First-principles data

At the PBEsol level, BiNaK2 (No. 216) shows a B0 of 15 GPa.